compound & theory & remark & total dielectric constant (electronic + ionic) \\
\hline
amorphous Al54Ba25Si16Sr5 oxide & r²SCAN & a learned potential made the glass & 10.4 \\
amorphous 49.3SnO$_{2}$–20In$_{2}$O$_{3}$–13.3Ga$_{2}$O$_{3}$–17.3ZnO (mol%) & r²SCAN & a learned potential made the glass & 14.9 \\